bare TiN(100) surface, MoCl5 adsorbed on a full inhibitor layer of methanesulfonic acid (bound by MeSO3H → CH3SO3* + ½ H2; 5.6 per nm²), cell footprint 1.78 nm² | r2SCAN+rVV10 (remark: the adsorbed precursor is ionized, so this holds only at about one per cell) | shortest distance from the molecule's Cl to an inhibitor's H: 2.65 Å | height of the precursor's Mo above the undisturbed layer's top heavy atom: 3.7 Å | net Bader charge of the adsorbed molecule: -0.57 e
amorphous HfO2 with 6.7 OH per nm², GaCl3 adsorbed on a full inhibitor layer of (dimethylamino)trimethylsilane (bound by SiMe3(NMe2) + H* → SiC3H9* + C2H7N; 2.5 per nm²), 1.19 nm² cell | transition-state theory on r2SCAN+rVV10 (remark: not checked against measurements; one patch of a glass that a learned potential made; with estimated vibrations) | Arrhenius activation energy of molecular desorption (250 °C): 1.88 eV | log10 of the prefactor of molecular desorption in s⁻¹ (250 °C): 18.2 | log10 of the rate constant of molecular desorption in s⁻¹ (150 °C): -4.2 | log10 of the rate constant of molecular desorption in s⁻¹ (250 °C): 0.1 | log10 of the rate constant of molecular desorption in s⁻¹ (350 °C): 3.0
pristine Ru(0001), reaction Ru(EtCp)2 → C14H17Ru* + H* (by C-H scission; Ru(EtCp)2 = bis(ethylcyclopentadienyl)ruthenium) at a full inhibitor layer of acetone (bound by acetone → C3H5O* + ½ H2; 4.4 per nm²), less one molecule per cell,, cell footprint 1.57 nm² | r2SCAN+rVV10 (remark: an unconfirmed saddle; the inhibitors move aside, over an unknown barrier) | reacting C-H distance at the transition state: 1.56 Å | reacting H-Ru distance at the transition state: 1.68 Å | reacting C-Ru distance at the transition state: 2.16 Å
pristine W(110), H2 adsorbed on a full inhibitor layer of 1-hexyne (bound by BuCCH → C6H9* + ½ H2; 5.4 per nm²), cell footprint 1.48 nm² | rev-vdW-DF2//r2SCAN+rVV10 (remark: r2SCAN+rVV10 missed its lab check on layers' densities and losses) | molecular adsorption energy (negative if bound): 0.01 eV
pristine Cu(100), reaction HfCl4 → HfCl3* + Cl* at a full inhibitor layer of butanethiol (bound by BuSH → C4H9S* + ½ H2; 5.9 per nm²), cell footprint 1.01 nm² | optB88-vdW//r2SCAN+rVV10 (remark: not checked against measurements; an inhibitor lifts off the surface, over an unknown barrier; includes a rearrangement of the surface; the inhibitors move aside, over an unknown barrier) | transition-state energy (relative to the separated reactants): 1.32 eV | activation barrier (from the adsorbed state): 1.78 eV | shift of the transition-state energy by the inhibitor (inhibited less uninhibited surface, each at its best site): 2.17 eV
amorphous SiO2 with 4.1 OH per nm², tetrakis(dimethylamido)molybdenum adsorbed on a full inhibitor layer of bis(dimethylamino)dimethylsilane (bound by SiMe2(NMe2)2 + H* → SiC4H12N* + C2H7N; 2.1 per nm²), 1.45 nm² cell, gas at 10 Pa | transition-state theory on rev-vdW-DF2//r2SCAN+rVV10 (remark: not checked against measurements; one patch of a glass that a learned potential made; the slab has a lower form; with estimated vibrations) | log10 of the equilibrium fractional coverage by the intact molecule, ignoring reactions (250 °C): -10.3
amorphous Al2O3 film surface with an areal OH density of 7.2/nm², reaction O-H* + MoO2(acac)2 → O-MoO2(acac)* + Hacac (MoO2(acac)2 = bis(acetylacetonato)dioxomolybdenum) at a full inhibitor layer of (dimethylamino)trimethylsilane (bound by SiMe3(NMe2) + H* → SiC3H9* + C2H7N; 2.7 per nm²), in-plane cell area 1.11 nm², pressure of the gas 10 Pa | transition-state theory on HSE06-D3(BJ)//r2SCAN+rVV10 (remark: not checked against measurements; from a constrained structure, not a true saddle; one patch of a glass that a learned potential made; the slab has a lower form; the true top may be higher; with estimated vibrations) | Arrhenius activation energy of the reaction from the adsorbed state (250 °C): 1.62 eV | log10 of the rate constant of the reaction from the adsorbed state in s⁻¹ (250 °C): -5.5 | log10 of the reverse rate constant in s⁻¹ (250 °C): -1.4 | log10 of the reaction probability per collision (250 °C): -15.5
amorphous MoO3 with 4.1 OH/nm² (model of the native oxide on Mo), reaction [C2H5O]* + MoO2Cl2 → Cl* + [C2H5O]MoO2Cl at a full inhibitor layer of ethanol (bound by EtOH + OH* → C2H5O* + H2O; 3.4 per nm²), less one molecule per cell,, in-plane cell area 1.46 nm², pressure of the gas 10 Pa | transition-state theory on r2SCAN+rVV10 (remark: not checked against measurements; from a constrained structure, not a true saddle; one patch of a glass that a learned potential made; the constraint may raise the top; the products lie above the transition state; with estimated vibrations) | Arrhenius activation energy of the reaction from the adsorbed state (400 °C): 0.37 eV | log10 of the prefactor of the reaction from the adsorbed state in s⁻¹ (400 °C): 13.2 | log10 of the rate constant of the reaction from the adsorbed state in s⁻¹ (400 °C): 10.4 | log10 of the reaction probability per collision (400 °C): -1.5
β-phase Si3N4 (0001) facet with areal densities [Cl] = 6.0 nm⁻² and [NH] = 6.0 nm⁻², reaction Cl* + Hf(NEtMe)4 → NEtMe* + HfCl(NEtMe)3 (Hf(NEtMe)4 = tetrakis(ethylmethylamido)hafnium), cell footprint 1.50 nm² | r2SCAN+rVV10 (remark: this method missed its lab check on barriers) | activation barrier (from the adsorbed state): 2.42 eV | transition-state energy (relative to the separated reactants): 1.75 eV
pristine Mo(110), (cyclopentadienyl)indium adsorbed on a full inhibitor layer of (dimethylamino)trimethylsilane (bound by SiMe3(NMe2) → SiC5H14N* + ½ H2; 2.0 per nm²), cell footprint 1.54 nm² | optB88-vdW//r2SCAN+rVV10 (remark: not checked against measurements; it binds more strongly between the inhibitors) | molecular adsorption energy (negative if bound): -0.51 eV